With PET-OMat-S (machine-learned potential), we obtain for SnSi6C7 (space group R3m, No. 160) (+1% equibiaxial strain in (0001)) a ΔE vs. the undeformed cell of 3.262 meV per atom and a direction-averaged in-plane stress σip (positive for tension) of 4.576 GPa. With GGA-PBE, we obtain for BaTiO3 (space group Amm2) (+1% biaxial strain in the (010) plane) a ΔE vs. the undeformed cell of 2.279 meV per atom and a direction-averaged in-plane stress σip (positive for tension) of 2.535 GPa.